Computed values

According to r2SCAN ΔSCF on HSE06 geometries, an N atom (bonded to 3 Ga at 1.86 to 1.88 Å; 4.0 Å from the defect's centre; 0.8 Å into the Al0.25Ga0.75N from the interface at the N face (000-1) of Al0.25Ga0.75N) at a Si dangling bond (backed by three N) (charge -1; 1.0 Å into the amorphous Si3N4 from the interface at the N face (000-1) of Al0.25Ga0.75N) in a stack of Si3N4 on the polar faces of Al0.25Ga0.75N (remark: atoms' shifts narrowly missed their lab check; one small model of the interface) has a core-level N 1s binding-energy shift (relative to the mean line inside the Al0.25Ga0.75N without the defect) of -1.10 eV.

At the r2SCAN level, a substitutional Pd impurity at the Si site in 4H-silicon carbide (Si_h site, net magnetic moment 3 μB when the charge is -1 and 2 μB when it is -2) (remark: from an extrapolated curve; such barriers missed their lab check, and real ones can be far lower) shows a classical capture barrier from the configuration-coordinate curves (electron capture at charge -1) of 0.02 eV.

At the rev-vdW-DF2 level, the dissociation of Ir(cyclo[C(CH₂)CHCHCHCH])(CHD)* into Ir(CHD)* and cyclo[C(CH₂)CHCHCHCH]* on the Ir(211) surface (chd: 1,3-cyclohexadiene) (remark: this method missed its lab check; a pose with a barely broken bond is lower; an earlier saddle may be higher) shows an activation barrier from the adsorbed reactant of 0.14 eV.

According to B2GP-PLYP-D3(BJ)//ωB97X-D3(BJ), the gas-phase dissociative ionization e⁻ + ZnH(NHtBu) → ZnH + NHtBu⁺ (rearranged) + 2 e⁻ (remark: not checked against measurements) has a thermochemical threshold energy at 0 K of 8.32 eV.

At the r2SCAN level, interstitial W in B4C (Cm) shows a Bader charge of the W atom (defect charge +2) of 1.20 e, a Bader charge of the W atom (defect charge +1) of 1.16 e, a Bader charge of the W atom (defect charge 0) of 0.99 e, a Bader charge of the W atom (defect charge -1) of 1.01 e, a Bader charge of the W atom (defect charge -2) of 0.85 e and a Bader charge of the W atom (defect charge -3) of 1.10 e.

According to PBEsol ΔSCF on r2SCAN+rVV10 geometries, a surface N atom (bonded to 2 H and Si, and to Hf of the adsorbate; 0.1 Å above the adsorbate-free surface's top heavy atom) beside the adsorbed product of the step N-H* + HfCl4 → N-HfCl3* + HCl on Si(100)-(2×1), with one NH2 and one H on each dimer, and every NH2 on the same side of the row (coverage 0.85 per nm²) (remark: its lab check passed, but had no case like this; the product may have lower forms) has a core-level N 1s binding energy (from the vacuum level of the adsorbate-free surface, calibrated to one measured line) of 403.40 eV.

At the ωB97M-V//ωB97X-D3(BJ) level, the gas-phase dissociation Fe(CO)4(NCMe)⁻ (in loosely held pieces) → Fe(CO)3(NCMe)⁻ + CO (NCMe: acetonitrile) (remark: not checked against measurements; the double hybrid and the other functionals disagree) shows a dissociation energy at 0 K of 1.93 eV.

At the transition-state theory on r2SCAN+rVV10 level, the etch step (*Ge)GeBr3 → *GeBr + GeBr2(g) (GeBr2 leaving; once the site has reacted with 2 Br2) on Br/Ge(100)-(2×1) with Br-Ge-Ge-Br dimers (1.28 nm² supercell) (remark: this method missed its lab check on barriers; includes the strain of a crowded layer) shows a log10 of the rate constant of crossing the barrier in s⁻¹ (25 °C) of 7.3, a log10 of the rate constant of crossing the barrier in s⁻¹ (250 °C) of 9.6 and a log10 of the rate constant of crossing the barrier in s⁻¹ (600 °C) of 10.9.